Computed values

WTi2VO8 (Pmmm), -1.5% uniaxial strain along [100], other dimensions held; GGA-PBE; density of states within about 0.4 eV of the Fermi level 0.476 states/eV per atom; spin polarisation near the Fermi level 50.87 %; largest spin moment on one atom 1.239 μB; energy relative to the unstrained cell 3.207 meV/atom; uniaxial stress, positive in tension -5.863 GPa